DFT results

V6MnIn (space group Pm-3), neutral indium-on-manganese antisite defect (In_{Mn}), 32-site supercell, all Δμ = 0 relative to the elemental phases / HSE06 (remark: doubtful: it includes the strain energy of another functional's geometry) / formation energy -2.0 eV
MgSc6HfN8 (space group C2/m), neutral scandium vacancy defect (Vac_{Sc}) (site 1 of 3), 48-site supercell, all Δμ = 0 relative to the elemental phases / rMS-RPBEl (remark: doubtful: it includes the strain energy of another functional's geometry) / formation energy 9.1 eV
W2MoGe2Si4 (space group I4mm), neutral tungsten-on-molybdenum antisite defect (W_{Mo}), 36-site supercell, all Δμ = 0 relative to the elemental phases / BEEF-vdW (remark: doubtful: it includes the strain energy of another functional's geometry) / formation energy 0.6 eV
Zr4AlGe7 (space group C2), neutral aluminum-on-germanium antisite defect (Al_{Ge}) (site 5 of 5), 48-site supercell, all Δμ = 0 relative to the elemental phases / HSE06 (remark: doubtful: it includes the strain energy of another functional's geometry) / formation energy 0.2 eV
Ga4Al2P3Sb3 (space group Pm), neutral gallium-on-antimony antisite defect (Ga_{Sb}) (next to 1 Al and 3 Ga), 24-site supercell, all Δμ = 0 relative to the elemental phases / HSE06 (remark: doubtful: it includes the strain energy of another functional's geometry) / formation energy 1.4 eV
Ti4IrRh (space group P4/mmm), neutral Rh-on-Ir antisite, 24-atom cell, from the pure elements / HSE06 (remark: doubtful: it includes the strain energy of another functional's geometry) / formation energy 0.2 eV
Li2AuGe (space group F-43m), neutral Li-on-Au antisite, 32-atom cell, from the pure elements / PBEsol / formation energy 0.8 eV
TaNb5AsP5 (space group P1), neutral interstitial phosphorus (P_{i}), 48-site supercell, all Δμ = 0 relative to the elemental phases / vdW-DF3-opt2 (remark: doubtful: it includes the strain energy of another functional's geometry) / formation energy 2.9 eV
Sc2GeSe (space group R-3m), neutral B interstitial, 28-atom cell, from the pure elements / PET-MAD-S 1.6 (machine-learned potential) / formation energy 0.6 eV
Ga4N3As (space group Pm), neutral gallium vacancy defect (Vac_{Ga}) (site 7 of 8), 32-site supercell, all Δμ = 0 relative to the elemental phases / r2SCAN+rVV10+SOC (remark: doubtful: it includes the strain energy of another functional's geometry) / formation energy 1.9 eV
Na2YAgI6 (space group R3), neutral interstitial sodium (Na_{i}), 30-site supercell, all Δμ = 0 relative to the elemental phases / SevenNet-l3i5 (machine-learned potential) / formation energy -1.1 eV
Ge3Si2 (space group C2/c), neutral germanium vacancy defect (Vac_{Ge}) (site 3 of 3), supercell size: 50 atoms, chemical potential limit: Ge-rich / HSE06 (remark: doubtful: it includes the strain energy of another functional's geometry) / formation energy 3.9 eV